1. Al2O3 (amorphous, 7.2 surface OH per nm²), Si atom (bonded to 3 Cl and Si, and to O of the surface) of intact adsorbed Si2Cl6, surface coverage 0.90 nm⁻²: PBEsol ΔSCF on r2SCAN+rVV10 geometries (remark: its lab check passed, but had no case like this; one small patch, and a learned potential made the glass; the surface is metastable, as it has a lower form; a bond of the surface opens) EB(Si 2p3/2) (adsorbate-free surface E_vac = 0, calibrated to one experimental line) 107.69 eV